AM05 predicts that Co4Ni2Al5In (I4/mmm) (remark: doubtful: it includes the strain energy of another functional's geometry) has a formation energy referenced to the P4/mmm phases of Co2NiAl3 and Co2NiIn3 of 40.04 meV per atom.